formula  symmetry  case  method  result
Nb7Au  P4/mmm  at 8 GPa  r²SCAN  lowest ω_opt(Γ) (< 0 if imaginary) 99.16 cm-1
CdPbSTe  Cm  -  PET-MAD-S 1.6 (machine-learned potential)  lowest ω_opt(Γ) (< 0 if imaginary) 33.92 cm-1
Al3BN2P2  P3m1  -  HSE  lowest ω_opt(Γ) (< 0 if imaginary) 95.16 cm-1
half-Heusler TiPtGe  F-43m  +1% uniaxial strain along [001]  HSE  lowest ω_opt(Γ) (< 0 if imaginary) 201.7 cm-1
BaAgAuSe2  Cmme  -  PET-OMAD-S (machine-learned potential)  lowest ω_opt(Γ) (< 0 if imaginary) 11.29 cm-1
BaGe2F6  Immm  -  PET-MAD-S 1.6 (machine-learned potential)  lowest ω_opt(Γ) (< 0 if imaginary) -129.2 cm-1
RhGaF6  R-3  with the lattice vectors of InRhF6  r²SCAN  lowest ω_opt(Γ) (< 0 if imaginary) 116.7 cm-1; average electronic part of the relative permittivity 2.889; directionally averaged long-wavelength refractive index 1.700
C2Cl4S2  P2_1/c  -  PET-MAD-S 1.6+D3(BJ) (machine-learned potential)  lowest ω_opt(Γ) (< 0 if imaginary) 27.25 cm-1
TlScF6  R-3  -  r²SCAN  lowest ω_opt(Γ) (< 0 if imaginary) 106.0 cm-1
MoNiCu  P-6m2  -  HSE  lowest ω_opt(Γ) (< 0 if imaginary) 103.8 cm-1
GaVTa  Imma  biaxially strained by +0.5% in the (100) plane  r²SCAN  lowest ω_opt(Γ) (< 0 if imaginary) 108.6 cm-1
ZnSrNBr  R-3m  -  DFT-LDA  lowest ω_opt(Γ) (< 0 if imaginary) -38.04 cm-1